When the (111) surface of Fe3Si (Pm-3n) is calculated with r²SCAN, the surface energy is 2.21 J/m².

We ran r2SCAN+rVV10 on ScSbSe2 (P21/m, No. 11) and found that its calculated least direct gap is 0.78 eV.

When LiO3 (Imm2, No. 44) is calculated with r2SCAN+rVV10, the density is 2.40 g/cm³, the energy above competing phases is 106 meV/atom and the cohesive energy is 3.23 eV/atom.

We ran r2SCAN+U on Mg2VO3 (P21/m) and found that its shear modulus is 125 GPa and its Young's modulus is 302 GPa.

When RuV2O6 (P42/mnm, No. 136) is calculated with r2SCAN+U, the largest atomic moment is 1.07 μB, the magnetisation is 0.51 T and the lead of parallel spins over the best other order is 4 meV per magnetic atom.

When the (101) surface of FePdP (Pnma) is calculated with r²SCAN, the work function is 4.55 eV.

When K3Na2Sr3Nb4Mo4O24 (P4/mmm) is calculated with r²SCAN, the net moment is 0.01 μB per atom.

When LiBe4In4Al5Si6N20 (Pc) is calculated with HSE06, the volume is 10.2 Å³ per atom.

We ran r2SCAN+U on Co9Au6O20 (R-3m, No. 166) and found that its largest atomic moment is 2.58 μB, its magnetisation is 0.47 T, its size of the spin polarisation at Fermi level is 99 % and its lead of parallel spins over the best other order is 209.9 meV per magnetic atom.

When Ca2MnTc3O9 (Pnma, No. 62) is calculated with HSE06, the largest atomic moment is 4.24 μB, the magnetisation is 0.00 T and the lead of parallel spins over the best other order is -157 meV per magnetic atom.

We ran r²SCAN on OsIrB2 (P-6m2) and found that its net moment is 0.00 μB per atom.

We ran r²SCAN on Th2N2Se (P-3m1, No. 164) and found that its bulk modulus is 123 GPa.

We ran r²SCAN on CaZnHf2N4 (P2/m, No. 10) and found that its volume is 12.6 Å³ per atom.

When ScNb3C3 (Pm-3m, No. 221) is calculated with r²SCAN, the calculated band gap is 0.00 eV.

We ran r2SCAN+U on FeF3 (P21/m) and found that its net moment is 0.00 μB per atom.

When La2ReO5 (P4/m, No. 83) (spin polarization neglected) is calculated with r²SCAN, the density is 7.50 g/cm³, the cohesive energy is 6.70 eV/atom and the states at Fermi level is 0.341 per eV per atom.

When Ge3Sb4 (P-43m) is calculated with r2SCAN+rVV10, the net moment is 0.00 μB per atom.

When LiAg2VO4 (I-4, No. 82) is calculated with r²SCAN, the calculated least direct gap is 1.97 eV.

We ran r2SCAN+rVV10 on ZnSn2SiO5 (P1, No. 1) and found that its volume is 15.2 Å³ per atom.

When Rb3Y2(AsO4)3 (C2/c, No. 15) is calculated with r²SCAN, the volume is 17.2 Å³ per atom.

We ran r²SCAN on MgInSi (P21/c, No. 14) and found that its density is 4.20 g/cm³, its energy above competing phases is 65 meV/atom, its cohesive energy is 2.97 eV/atom and its states at Fermi level is 0.27 per eV per atom.

When Zr2W3B3 (Cmcm, No. 63) is calculated with r²SCAN, the volume is 13.1 Å³ per atom.

When ScMnInBi3 (P3m1) is calculated with r2SCAN+rVV10, the energy of formation is -0.29 eV per atom.

We ran r2SCAN+rVV10 on Nb4P3N (P63/mmc, No. 194) (spin polarization neglected) and found that its energy of formation is -1.11 eV per atom.